Simulation summary

When tetragonal SnRaK2Te4 (space group I-42m) is calculated with r2SCAN+rVV10, the shear modulus is 6.2 GPa, the Young's modulus is 16.8 GPa, the Poisson ratio is 0.36, the density is 5.13 g/cm³, the hydrostatic bulk modulus is 20.3 GPa and the universal anisotropy index is 3.9. When trigonal Ga2Tl2Sb2O7 (space group P-3m1) is calculated with r²SCAN, the electrons per atom (filled shells, Ga 4p) is 0.8, the band centre from the valence band top (filled shells, Ga 4p) is -3.44 eV, the electrons per atom (filled shells, Sb 5s) is 1.4, the band centre from the valence band top (filled shells, Sb 5s) is -5.97 eV, the electrons per atom (filled shells, Sb 5p) is 1.6 and the band centre from the valence band top (filled shells, Sb 5p) is -2.87 eV. We ran r²SCAN on orthorhombic Li5NIBr (space group Imm2) and found that its volume is 18.8 Å³/atom. We ran r2SCAN+rVV10 on NaPbAs (space group P63mc) and found that its electron density of states mass is 0.89 m_e, its effective density of conduction states at 300 K is 2.1e+19 per cm³, its distance to the next conduction band is 1.17 eV, its hole mass is 0.35 m_e, its hole density of states mass is 1.3 m_e and its effective density of valence states at 300 K is 3.6e+19 per cm³. When orthorhombic CrFeCs2S4 (space group Fddd) is calculated with HSE, the calculated least direct gap is 2.04 eV. When tetragonal InPd5P (space group P4/mmm) is calculated with r²SCAN, the plasma frequency is 3.40 eV, the rms Fermi velocity is 6.74 ×10⁵ m/s, the resistivity times mean free path is 29.9 ×10⁻¹⁶ Ω m², the lowest plasma frequency is 3.16 eV, the highest plasma frequency is 3.84 eV and the resistivity times mean free path along best axis is 22.3 ×10⁻¹⁶ Ω m². We ran r²SCAN on monoclinic Pd5Ni2La5 (space group C2/m) and found that its plasma frequency is 2.83 eV, its rms Fermi velocity is 3.21 ×10⁵ m/s, its resistivity times mean free path is 21.1 ×10⁻¹⁶ Ω m², its lowest plasma frequency is 2.56 eV, its highest plasma frequency is 2.99 eV and its resistivity times mean free path along best axis is 18.8 ×10⁻¹⁶ Ω m². When KTlMg2F6 (space group P4/mmm) is calculated with r²SCAN, the mean electron effective mass is 0.68 m_e. We ran r²SCAN on HfZrTi2P2 (space group I4mm) and found that its reflectance (450 nm) is 49 %, its reflectance (550 nm) is 51 %, its reflectance (633 nm) is 55 % and its reflectance (650 nm) is 56 %. When cubic Bi4Pd3Zr3 (space group I-43d) is calculated with HSE, the calculated least direct gap is 1.01 eV, the calculated band gap with spin-orbit coupling is 0.64 eV and the calculated least direct gap with spin-orbit coupling is 0.86 eV. When ZnInGa3 (space group I4mm) is calculated with r²SCAN, the states at the Fermi level per eV per atom of its element (Zn 3d) is 0.011, the states at the Fermi level per eV per atom of its element (In 5s) is 0.19, the states at the Fermi level per eV per atom of its element (In 5p) is 0.21, the states at the Fermi level per eV per atom of its element (Ga 4s) is 0.079 and the states at the Fermi level per eV per atom of its element (Ga 4p) is 0.27. We ran r2SCAN+rVV10 on rhombohedral HoCsS2 (space group R-3m) and found that its quadrupole coupling size (S) is 0.466 MHz and its highest NQR line (S) is 0.233 MHz. We ran r2SCAN+U on DyCrO3 (space group Pnma) and found that its field gradient Vzz (Cr) is 0.87 ×10²¹ V/m², its field gradient's asymmetry (Cr) is 0.68, its quadrupole coupling size (Cr) is 3.16 MHz and its highest NQR line (Cr) is 1.70 MHz. We ran r2SCAN+rVV10 on orthorhombic CdSb2 (space group Pna2_1) and found that its electron density of states mass is 0.26 m_e, its effective density of conduction states at 300 K is 3.4e+18 per cm³, its distance to the next conduction band is 0.00 eV, its hole mass is 0.51 m_e, its hole density of states mass is 0.95 m_e and its effective density of valence states at 300 K is 2.3e+19 per cm³. When monoclinic NiSbO2Cl (space group P2_1/m) is calculated with r2SCAN+U+rVV10, the electron mass (at 22° from a) is 4.5 m_e, the electron mass (at 12° from [10−1]) is 10 m_e and the electron mass (along b) is 22 m_e. When tetragonal AgPd4Ba2Sb3 (space group P-4m2) is calculated with r²SCAN, the states at Fermi level with spin-orbit coupling is 0.47 per eV per atom.